Calculated properties

Task: estimate the DFT-r2SCAN result for zinc interstitial near the heterointerface of an amorphous Al₂O₃ film on amorphous InGaZn₄O₇ (0.7 Å into the amorphous Al2O3 from interface 1, bonded to 4 O at charge +2, Fermi level at the VBM of amorphous InGaZn4O7, against hcp Zn) (remark: one site in one model; includes a wider rearrangement of the stack; not converged with the cell's size; not checked against measurements).
Answer: E^f (q = +2) -3.51 eV

Task: estimate the DFT-r2SCAN result for the F-43m AlP host with tin incorporated at 1.56% of the aluminum lattice positions (3.8×10²⁰ cm⁻³) (periodic array of neutral dopants, at the undoped r2SCAN lattice, no spin-orbit coupling) (remark: not checked against measurements).
Answer: EF − E_CBM of the pure host at equal electron concentration with a homogeneous compensating background charge 0.234 eV

Q: What does r2SCAN+rVV10 give for a free-standing (110) film of 8 cation layers cut from cubic (fluorite, Fm-3m) CeO2 (with 1 × (3 O replaced by 2 N) on each face per 42 Å² cell) (remark: not checked against measurements)?
A: The surface stress f along the 5.43 Å cell axis (f > 0 for tension) is -1.87 N/m, the tension-positive surface stress at right angles to the cell's 5.43 Å side is 0.44 N/m and the magnitude of the surface shear stress along the 5.43 Å cell edge is 0.00 N/m.

Task: estimate the LAK on r2SCAN+rVV10 geometries result for 2H-MoTe2 (P63/mmc) with Ta on 4.17% of the Mo sites (5.4×10²⁰ cm⁻³) (bulk layered crystal, periodic array of neutral dopants, at the undoped r2SCAN+rVV10 lattice, no spin-orbit coupling) (remark: the same calculation in HSE06 missed its lab check; the sampled k-points may miss some valleys).
Answer: optical mass of the pristine host at the same hole density with compensating jellium 1.18 m_e and bare plasma energy of the undoped host with the same number of holes in jellium 0.794 eV

Q: What does r2SCAN+rVV10 on r2SCAN geometries give for the recoil ejection of Br from the surface of pristine Ge(100) in the p(2×2) buckled-dimer reconstruction after an uptake of 4.7 Br atoms nm⁻² (kick along the outward normal to the Br atom, which has 1 Br-Ge bond to the surface and is outermost, 1.28 nm² cell at 0 K) (remark: the same calculation in r2SCAN missed its lab check on differences between elements' cohesive energies)?
A: The energy cost of removing a neutral bromine atom with all atomic positions fixed is 3.19 eV.

Q: What does binary-encounter-Bethe (BEB) theory on G0W0 levels//ωB97X-D3(BJ) give for gaseous Ni(acac)2 (name: bis(acetylacetonato)nickel) (remark: not checked against measurements; a ground state's spin is unsure; spin-contaminated)?
A: The maximum total electron ionization cross section σ_max is 35.5 Å² and the position of the maximum in the electron ionisation cross-section is 84 eV.

Task: estimate the rev-vdW-DF2 result for the reaction Ru(cymene)(chd)* → Ru(cymene)* + chd* on Ru(0001) precovered with 3.8 NH per nm² (1.59 nm² cell, chd: 1,3-cyclohexadiene, cymene: p-cymene) (remark: this method missed its lab check on clean surfaces' barriers; the path may rise further; any barrier to entering the layer is left out; only an estimate, as no saddle converged).
Answer: saddle-point energy with respect to the gaseous reactant 0.15 eV

Q: What does ωB97X-D3(BJ) give for the reactant adduct in the vapor-phase protolysis step InF₃ + PH₃ → In(PH₂)F₂ + HF (singlet)?
A: The interatomic distance R(In-F) for the bond cleaved during the reaction is 1.95 Å, the Mayer bond order of the In–F bond broken in the reaction is 0.82, the interatomic distance R(H-P) for the bond cleaved during the reaction is 1.41 Å, the Mayer bond order of the H–P bond broken in the reaction is 0.96, the separation of the indium and phosphorus atoms between which the reaction forms a bond is 2.63 Å and the MBO(In–P) for the bond formed during the reaction is 0.44.

Task: estimate the DFT-r2SCAN result for a periodically ordered alloy containing 1 Li_W per 16 W lattice sites in W (No. 229) (neutral W15Li cell of symmetry Pm-3m, in tension along [100], other stresses relaxed).
Answer: bond length d of the most stretched W–W pair at a tensile strain of 0% 3.156 Å, bond length d of the most stretched W–W pair at a tensile strain of 1% 3.191 Å, bond length d of the most stretched W–W pair at a tensile strain of 2.5% 3.244 Å, bond length d of the most stretched W–W pair at a tensile strain of 5% 3.334 Å, bond length d of the most stretched W–W pair at a tensile strain of 7.5% 3.424 Å and bond length d of the most stretched W–W pair at a tensile strain of 10% 3.511 Å

Task: estimate the rev-vdW-DF2 on r2SCAN+rVV10 geometries result for O₂ (one molecule) on free-standing 1H-MoS₂ monolayer with a ring pore of three Mo and three S columns (dissociated and chemisorbed) (remark: one such state, which may not be the lowest).
Answer: total spin magnetic moment 2 μ_B

Q: What does binary-encounter-Bethe (BEB) theory on G0W0 levels//ωB97X-D3(BJ) give for gaseous SiH2(OtBu) (name: (tert-butoxo)dihydridosilicon) (remark: not checked against measurements)?
A: The σ_ion (total, electron impact, 70 eV) is 17.2 Å², the σ_ion (total, electron impact, 100 eV) is 16.7 Å², the σ_ion (total, electron impact, 200 eV) is 13.2 Å², the σ_ion (total, electron impact, 500 eV) is 7.67 Å² and the σ_ion (total, electron impact, 1000 eV) is 4.63 Å².

Q: What does DD-r2SCAN give for a C_O-Si_Hf pair in monoclinic HfO₂ (No. 14) (on the O site with 3 Hf neighbours at a mean 2.08 Å, net spin 1 μB at charge +3 and 0 μB at charge +2) (remark: it has rearranged away from the named sites; such barriers missed their lab check, and real ones can be far lower)?
A: The classical electron capture barrier at charge +3 from the configuration coordinate diagram is 0.95 eV and the Marcus activation energy for electron capture by the defect in charge state +3 is 0.62 eV.

Q: What does DFT-r2SCAN give for an O atom (bonded to 3 In and 1 Zn; 3.91 Å from the defect) at interstitial H (charge +1; as a hydroxyl; nearest metals Zn at 2.4 Å, Zn at 2.5 Å, In at 2.6 Å, Zn at 2.6 Å and Zn at 3.0 Å) in non-crystalline In-Zn oxide of metal composition In:Zn = 2:1 (remark: not checked against measurements; a learned potential made the glass; without the cell's charged background, about 0.2 eV higher per unit of positive charge; with the core hole its sign may differ)?
A: The initial-state ΔBE(O 1s) vs. the O mean in the defect-free film is 0.49 eV and the initial-state oxygen 1s core-electron binding energy minus that of the same atom without the defect is 0.04 eV.

Q: What does DFT-r2SCAN give for Ni at the coincidence interface of Ir(111) with Si-terminated 3C-SiC(111) (substituting on the most compressed Ir site, one solute atom per 0.77 nm², matched at 4:3 surface cells, rotated by 30°, SiC strained by 1.9% and 1.9%) (remark: not checked against measurements; an idealized interface, with no sites tried inside the SiC)?
A: The ΔE_seg (bulk Ir substitutional reference, negative = exothermic segregation) is -0.02 eV.

Q: What does HSE06 on r2SCAN geometries give for an O atom (bonded to 1 In and 3 Ga; to 1 In and 2 Ga without the defect; 3.66 Å from the defect) at an O vacancy holding one H (charge +1; as H on metal; the missing O was bonded to 4 Ga; nearest metals Ga at 1.9 Å, Ga at 2.2 Å, Ga at 2.3 Å, Ga at 2.5 Å and Ga at 3.3 Å) in non-crystalline In-Ga oxide of metal composition In:Ga = 1:5 (remark: such values missed their lab check; a learned potential made the glass; the sign means little, as η is near 1)?
A: The ¹⁷O quadrupolar coupling constant C_Q is 1.70 MHz.

Q: What does harmonic transition-state theory on RPBE//rev-vdW-DF2 give for the reaction Al(acac)(CH3)* → Al(acac)* + CH3* on Al/Cu-terminated η2-CuAl(001) (axes b < c < a) (acac: acetylacetonate) (remark: the barrier may be too low, as DFT didn't follow the whole path; a much lower path may exist)?
A: The 200 °C forward rate constant, log10(k/s⁻¹) is -1.4, the 300 °C forward rate constant, log10(k/s⁻¹) is 1.2, the 400 °C forward rate constant, log10(k/s⁻¹) is 3.1 and the log₁₀(k_−1/s⁻¹), reverse step, per site with θ = 1 for each reacting adsorbate, T = 300 °C is 7.2.